First-principles data

1. NbZrSn2O8 in P-4m2: optB88-vdW (remark: doubtful) density of states within about 0.4 eV of the Fermi level 0.248 states/eV per atom
2. Co3NiSi8 in Cmmm: PBE density of states within about 0.4 eV of the Fermi level 0.270 states/eV per atom
3. VO2(B), -1% uniaxial strain parallel to [100]: PBEsol density of states within about 0.4 eV of the Fermi level 0.429 states/eV per atom, spin polarisation near the Fermi level 83.99 %, largest spin moment on one atom 1.117 μB, energy relative to the unstrained cell 0.784 meV/atom, uniaxial stress, positive in tension -2.056 GPa
4. Hf5P5O2 in C2/m: LDA density of states within about 0.4 eV of the Fermi level 0.242 states/eV per atom
5. MoC in P63/mmc, at 10 GPa: PBE density of states within about 0.4 eV of the Fermi level 0.347 states/eV per atom
6. CoAu4 in P-1: revPBE density of states within about 0.4 eV of the Fermi level 0.834 states/eV per atom, largest spin moment on one atom 1.911 μB
7. AlB3As4 in C2/m: GFN1-xTB (tight binding) density of states within about 0.4 eV of the Fermi level 0.323 states/eV per atom
8. Li4GaBSb2 in R-3m, under 6 GPa pressure: r2SCAN+SOC density of states within about 0.4 eV of the Fermi level 0.207 states/eV per atom
9. TaCo3 in P3m1, under 5 GPa pressure: PBEsol density of states within about 0.4 eV of the Fermi level 1.353 states/eV per atom, enthalpy relative to the R-3m structure 89.96 meV/atom
10. ZrCo6Ge3Si3 in P-6m2, under biaxial strain of +2.4% in the (0001) plane, other dimensions fixed: r2SCAN (remark: doubtful: the average over energy may be far from the value at the Fermi level itself, and can even change the other way) density of states within about 0.4 eV of the Fermi level 0.577 states/eV per atom
11. ZrMoMnOs in I-4m2: r2SCAN density of states within about 0.4 eV of the Fermi level 0.801 states/eV per atom, largest spin moment on one atom 3.046 μB
12. CdCuGa4O8 in F-43m: LDA density of states within about 0.4 eV of the Fermi level 0.225 states/eV per atom, spin polarisation near the Fermi level -92.94 %, largest spin moment on one atom 0.589 μB
13. WSn3S8 in R-3m, (0001) in-plane biaxial strain of -0.8%: PBE density of states within about 0.4 eV of the Fermi level 0.393 states/eV per atom
14. Ga2NAs in Cm, under biaxial strain of +1% in the (001) plane, other dimensions fixed: PBEsol density of states within about 0.4 eV of the Fermi level 0.085 states/eV per atom, energy relative to the unstrained cell 2.251 meV/atom, mean in-plane stress, positive in tension 2.205 GPa
15. Ag9CuIn2Sn4 in Cm: PBEsol density of states within about 0.4 eV of the Fermi level 0.293 states/eV per atom
16. Ruddlesden–Popper Sr3Ru2O7 in I4/mmm, uniaxial ε_[110] = -2.25%, ε⊥ = 0: PBE density of states within about 0.4 eV of the Fermi level 0.422 states/eV per atom, spin polarisation near the Fermi level -22.57 %, largest spin moment on one atom 1.288 μB, energy relative to the unstrained cell 5.533 meV/atom, uniaxial stress, positive in tension -5.149 GPa
17. HfW3Mo2N6 in P-3m1, under 8 GPa pressure: PBE density of states within about 0.4 eV of the Fermi level 0.381 states/eV per atom
18. TiCo6Ge6 in P6/mmm, under biaxial strain of +2% in the (11-20) plane, other dimensions fixed: LDA density of states within about 0.4 eV of the Fermi level 0.885 states/eV per atom
19. ordered Zn2Sn0.25Si0.25Ge0.5 in I4/mmm: LDA density of states within about 0.4 eV of the Fermi level 0.223 states/eV per atom, elastic constant C11 95.99 GPa, elastic constant C12 61.69 GPa, elastic constant C13 77.15 GPa, elastic constant C33 76.77 GPa, elastic constant C44 33.53 GPa
20. ordered W0.25Mo0.75Se0.25Te1.75 in Pm: LDA density of states within about 0.4 eV of the Fermi level 0.342 states/eV per atom
21. pyrite-type PtSb2 in Pa-3: LDA (VWN) density of states within about 0.4 eV of the Fermi level 0.182 states/eV per atom
22. Hf3NbO8 in Pmm2: LDA (remark: doubtful) density of states within about 0.4 eV of the Fermi level 0.303 states/eV per atom
23. LaMnZn2 in P4/mmm, spins alternating (110) planes: PBEsol density of states within about 0.4 eV of the Fermi level 0.885 states/eV per atom, largest spin moment on one atom 3.393 μB, energy relative to the ferromagnetic start 90.29 meV per Mn atom
24. Fe9Pt2Ni in P4/mmm: LDA density of states within about 0.4 eV of the Fermi level 1.126 states/eV per atom, spin polarisation near the Fermi level -42.89 %, largest spin moment on one atom 2.736 μB
25. SrRuO3 in C2/m: PBEsol density of states within about 0.4 eV of the Fermi level 0.599 states/eV per atom
26. CoCuSb6 in Pmn21: LDA density of states within about 0.4 eV of the Fermi level 0.508 states/eV per atom
27. Mg3Cu2O4Cl2 in I4/mmm, at 12 GPa: revTPSS density of states within about 0.4 eV of the Fermi level 0.141 states/eV per atom
28. Si8C5Ge3 in Pm, under 10 GPa pressure: PBE density of states within about 0.4 eV of the Fermi level 0.180 states/eV per atom
29. ordered PtSe1.5Te0.5 in P-3m1, (0001) in-plane biaxial strain of +2%: LDA density of states within about 0.4 eV of the Fermi level 0.329 states/eV per atom
30. TaW3S7Se in P3m1, +1.5% [1-100]/[0001] shear strain: PBE+D3(BJ) density of states within about 0.4 eV of the Fermi level 0.176 states/eV per atom, energy relative to the unstrained cell 0.229 meV/atom, shear stress 0.275 GPa
31. NbW3S8 in P-6m2, under 1.5 GPa pressure: r2SCAN (remark: doubtful) density of states within about 0.4 eV of the Fermi level 0.180 states/eV per atom
32. Hf2TiVSe8 in Pm: PBE density of states within about 0.4 eV of the Fermi level 0.365 states/eV per atom, spin polarisation near the Fermi level 70.08 %, largest spin moment on one atom 1.203 μB